First-principles data

With TASK on r2SCAN geometries, we obtain for Zn2SnO4 (P4122) with 6.25% of the Zn sites occupied by Ta (1.5×10²¹ cm⁻³) (periodic array of neutral dopants, site beside 6 O, at the undoped r2SCAN lattice, site symmetry 1, no spin-orbit coupling) (remark: not checked against measurements; its carriers are neither clearly free nor bound) a mean energy of the lowest Ta d resonance in the majority spin channel of the conduction band relative to the VBM of 3.44 eV, a lower edge of the lowest majority-spin Ta d band in the conduction band relative to the VBM of 3.42 eV, a lowest majority-spin Ta d CB resonance, upper edge above E_v of 3.46 eV, an occupied fraction of the lowest Ta d-derived majority-spin level inside the conduction band of 97 % and a fraction on Ta of the lowest Ta d level in the majority-spin conduction band of 74 %.
Calculations on Ta-doped rutile GeO2 (P42/mnm) with 2.08% of the Ge sites substituted (7.5×10²⁰ cm⁻³) (periodic array of neutral dopants, at the undoped r2SCAN lattice, no spin-orbit coupling) with TASK on r2SCAN geometries (remark: not checked against measurements) yield a mean energy of the lowest Ta d resonance in the majority spin channel of the conduction band relative to the VBM of 5.18 eV, a lower edge of the lowest majority-spin Ta d band in the conduction band relative to the VBM of 5.13 eV, a lowest majority-spin Ta d CB resonance, upper edge above E_v of 5.23 eV, an occupied fraction of the lowest Ta d-derived majority-spin level inside the conduction band of 0.0 % and a fraction on Ta of the lowest Ta d level in the majority-spin conduction band of 62 %.
With TASK on r2SCAN geometries, we obtain for α-Ga2O3 (R-3c) doped with Ta on 6.25% of the Ga sites (2.6×10²¹ cm⁻³) (periodic array of neutral dopants, at the undoped r2SCAN lattice, no spin-orbit coupling) (remark: not checked against measurements; dopant states pin the Fermi level, so the carrier count is an estimate) a mean energy of the lowest Ta d resonance in the majority spin channel of the conduction band relative to the VBM of 5.26 eV, a lower edge of the lowest majority-spin Ta d band in the conduction band relative to the VBM of 5.20 eV, a lowest majority-spin Ta d CB resonance, upper edge above E_v of 5.33 eV, an occupied fraction of the lowest Ta d-derived majority-spin level inside the conduction band of 95 % and a fraction on Ta of the lowest Ta d level in the majority-spin conduction band of 78 %.